{"compound": "zirconium tungsten carbide ZrWC", "space_group": "P3m1, No. 156", "system": "-2.25% (11-20) biaxial strain", "method": "MS2", "electronic density of states near the Fermi level (within about 0.2 eV) [states/eV per atom]": 0.473, "avg. Fermi velocity v_F [10⁵ m/s]": 2.344}
{"compound": "Ti5C2N3", "space_group": "I4/mmm, No. 139", "system": "-1% (110) biaxial strain", "method": "GGA-PBEsol", "electronic density of states near the Fermi level (within about 0.2 eV) [states/eV per atom]": 0.325, "ΔE vs. the undeformed cell [meV per atom]": 4.323, "mean biaxial stress (tension positive) [GPa]": -7.289}
{"compound": "hafnium chromium nitride Hf4CrN5", "space_group": "I4/m, No. 87", "system": "-3% (001) biaxial strain", "method": "GGA-PBEsol", "remark": "doubtful", "electronic density of states near the Fermi level (within about 0.2 eV) [states/eV per atom]": 0.331, "largest atomic spin magnetic moment [μB]": 1.854, "ΔE vs. the undeformed cell [meV per atom]": 48.04}
{"compound": "Zr-Cu-Au compound ZrCu2Au", "space_group": "Fm-3m, No. 225", "method": "SCAN", "electronic density of states near the Fermi level (within about 0.2 eV) [states/eV per atom]": 0.459, "avg. Fermi velocity v_F [10⁵ m/s]": 5.260}
{"compound": "platinum nickel germanide PtNiGe2", "space_group": "Pmc2_1, No. 26", "system": "uniaxial strain ∥ [010]: +1.2%", "method": "GGA-PBEsol", "electronic density of states near the Fermi level (within about 0.2 eV) [states/eV per atom]": 0.289, "ΔE vs. the undeformed cell [meV per atom]": 0.884, "longitudinal stress in uniaxial tension (+) or compression (−) [GPa]": 1.681}
{"compound": "Zr2Ta3C5", "space_group": "R-3m", "system": "-2.4% biaxial strain in the (0001) plane", "method": "RPBE", "electronic density of states near the Fermi level (within about 0.2 eV) [states/eV per atom]": 0.262}
{"compound": "Mo-Co compound MoCo2", "space_group": "Fd-3m, No. 227", "system": "uniaxial strain ∥ [001]: +1.5%", "method": "BLYP", "electronic density of states near the Fermi level (within about 0.2 eV) [states/eV per atom]": 1.661, "spin polarization near the Fermi level [%]": -20.54, "largest atomic spin magnetic moment [μB]": 0.589}
{"compound": "cobalt palladium nickel silicide CoPdNiSi6", "space_group": "Imm2, No. 44", "system": "uniaxial strain ∥ [010]: +1.6%", "method": "r²SCAN", "electronic density of states near the Fermi level (within about 0.2 eV) [states/eV per atom]": 0.146, "ΔE vs. the undeformed cell [meV per atom]": 1.081, "longitudinal stress in uniaxial tension (+) or compression (−) [GPa]": 1.569}